Computed values

HSE06 predicts that Ge substituting for As in Zr6FeAs2 (space group P31m) (1 in 6) (remark: doubtful: the cells may differ in a second way, such as a distortion that only some of them made, so their differences needn't come from the stated change) has a density of states within about 0.4 eV of the Fermi energy of 0.639 states/eV per atom. r2SCAN gives neutral antisite Hf on the Sn sublattice in Hf4AuSnN2 (space group P-6m2, hexagonal) (32-atom supercell) a density of states within about 0.4 eV of the Fermi energy of 0.365 states/eV per atom.